Calculated properties

dielectric-dependent range-separated hybrid r2SCAN gives the Mo adatom defect in free-standing monolayer MoTe2 (2H phase) (remark: the same atoms are lower as another defect; such values missed their lab check) a (0/+1) level relative to the valence band maximum of 0.93 eV, a (0/+1) level's depth below the conduction band minimum of 0.98 eV and an ε(+1/0) − E_vac of -4.47 eV. rev-vdW-DF2 predicts that the CH3 overlayer on tetragonal MoSi2(110) (mixed Mo/Si termination) (supercell area of 1.25 nm²) has an electron work function at a surface coverage of 0.8 nm⁻² of 4.28 eV, an adsorbate Bader charge, averaged over the adlayer, at 0.8 adsorbates/nm² of -0.67 e, an electron work function at a surface coverage of 5.6 nm⁻² of 4.78 eV, an adsorbate Bader charge, averaged over the adlayer, at 5.6 adsorbates/nm² of -0.46 e, an electron work function at a surface coverage of 7.2 nm⁻² of 4.59 eV and an adsorbate Bader charge, averaged over the adlayer, at 7.2 adsorbates/nm² of -0.54 e. r²SCAN predicts that the complex formed by F substituting for O and a H interstitial defect in rock-salt magnesium oxide (charge 0, atom: F with 3 Mg at 1.89 Å, part of the defect) has a ground-state q_Bader(F) of -0.91 e. r2SCAN ΔSCF on r2SCAN+rVV10 geometries predicts that an Al atom (in AlCl2; bonded to 2 Cl, and to 2 O of the surface) of reacted AlCl3 (split into AlCl2 (on O) and Cl (on Mo)) on Mo(110)-(2×1)-O (θ = 1/2, 3-fold hollow sites) (at a coverage of 0.89/nm²) (remark: not checked against measurements; other products may be lower) has a ΔBE(Al 2p3/2) vs. Al bonded to 3 Cl in gas-phase AlCl3, after adding the work function Φ of the adsorbate-free surface of -2.85 eV, an initial-state Al 2p3/2 CLS vs Al bonded to 3 Cl in AlCl3(g), after adding Φ of the adsorbate-free surface of -0.79 eV and a screening contribution to the Al 2p3/2 binding energy shift with respect to Al bound to 3 Cl in gaseous AlCl3, with the work function of the adsorbate-free surface added of -2.06 eV. LDA on rescaled PBEsol geometries gives the [1-11] step on the (110) surface of cubic tungsten in Im-3m, #229 (unreconstructed, monatomic step, from vicinal (5 4 -1), terrace width 11.6 Å) (remark: such dipoles came out smaller than the few measured ones) a step-induced dipole moment μ per edge repeat (μ > 0 lowers the work function) of 0.156 D. ωB97X-D3(BJ) gives gaseous WOS (name: oxosulfidotungsten) (remark: a ground state's spin is unsure) a vibrational zero-point energy of 0.118 eV. r2SCAN on r2SCAN+rVV10 geometries gives an unsupported 4-cation-layer (001) slab cleaved from ferroelectric o-ZrO2 (Pca21) (polar axis along c, 2 × (O → 2 F) per face per 27 Å² cell, face polarity as cut) (remark: not checked against measurements; the film left that phase as it relaxed, and what it became depends on the search; rough, as the bare film leaves this phase) a total-energy change per oxygen atom of the bare film replaced by 2 F, with uptake of HF and release of H2O (exothermic if negative) of -2.528 eV. r2SCAN on r2SCAN+rVV10 geometries predicts that a free-standing (100) film of 6 cation layers cut from non-polar orthorhombic (Pbcn) Hf0.5Zr0.5O2 (indexed on a 4.9 × 5.7 × 5.2 Å cell, Hf and Zr in alternate planes, with 2 H2O taken up on each face per 30 Å² cell) (remark: not checked against measurements) has a relative energy (references: bulk monoclinic P21/c and free H2O, 0 K) of 86.4 meV per cation and a parent bulk phase energy with the monoclinic (P21/c) bulk set to zero of 107.4 meV per cation. r2SCAN+rVV10 predicts that the reaction Al* + F* + SiI4(g) → AlI* + SiFI3(g) at a top Al atom (originally bonded to 4 F and 2 O) on amorphous AlOF (1.39 nm² cell of a rebuilt version of the surface) (remark: not checked against measurements; one site of one small amorphous model) has a reaction energy for uptake of the ligand of -0.25 eV. r2SCAN+rVV10 predicts that formerly bare RuO2(110) after exchanging 7.7 O per nm² for Cl at 2 Cl per O (1.18 nm² supercell) (remark: a rebuilt layer, which a real surface needn't reach; its electronic state is in doubt) has a mean net atomic charge (Bader) of added Cl with 2 Ru neighbors of -0.39 e and a ⟨d(Cl–Ru)⟩ for added Cl bonded to 2 Ru of 2.354 Å. ωB97M-V/SMD//B3LYP-D4 gives the aqueous cleavage of the B-O bond of B(OH)2-OPO(OH)2 (a cluster model of borophosphosilicate glass) by OH⁻ (3 further explicit waters, etchant at 1 mol/L, associative path) (remark: this method missed its lab check) an in vacuo electronic energy contribution to the free energy of activation at 25 °C of 17.1 kJ mol⁻¹, a continuum solvation component of the Gibbs free energy barrier at 25 °C of 5.1 kJ mol⁻¹, a zero-point correction to the Gibbs free energy barrier at 25 °C of -1.2 kJ mol⁻¹, a ΔH‡_thermal (25 °C, excl. ZPE) of -1.8 kJ mol⁻¹ and a −TΔ‡S (25 °C) of 4.6 kJ mol⁻¹. r2SCAN+rVV10 gives the reaction NH3(g) + H* → NH2* + H2(g) (exchange with a surface group; the molecule's H atom bonds to the surface group's H atom, and the rest of the molecule stays on the surface) at a surface Ga atom on hydrogen-terminated GaN(0001) surface (0.75 ML H coverage, 1.05 nm² surface cell) a net Bader charge of the reacting Ga atom at the saddle point of 1.63 e and a net Bader charge of the reacting N atom at the saddle point of -1.29 e. HSE06 predicts that S-substitutional C in freestanding ML 2H-WS2 (remark: not checked against measurements) has a formation energy when neutral (from graphite and α-S) of 3.96 eV. r2SCAN+rVV10 predicts that anatase TiO2:Sc,Li (2 Sc replacing Ti, 2 interstitial Li, 8-formula-unit cell) (lowest-energy config. found, stress = 0, SG P-1) (remark: not checked against measurements) has an average Sc bond length of 2.078 Å, an ECoN(Sc) of 5.9, an average Ti bond length of 1.946 Å, an ECoN(Ti) of 5.6, an average Li bond length of 1.951 Å and an ECoN(Li) of 4.5. ωB97M-V//ωB97X-D3(BJ) gives the formation of MoCl4(NCO)⁺ by gas-phase elimination of atomic Cl from the rearranged molecular ion MoCl5(NCO)⁺ (remark: not checked against measurements; far from the other functionals) an energy of dissociation at 0 K of 1.47 eV. r²SCAN gives interstitial In in monoclinic IGZO in P2/m, #10 (Ga and Zn arranged in rows, +3 charge state, 6-fold oxygen-coordinated In site, bond lengths 2.17 to 2.23 Å) (remark: such values missed their lab check, which had only other elements) a ΔEB(Zn 2p) relative to the perfect crystal (initial state, mean of 2 atoms 1.2 Å from the defect centre) of 2.09 eV and a ΔEB(In 3d) relative to the perfect crystal (initial state, mean of 2 atoms 3.7 Å from the defect centre) of 1.28 eV.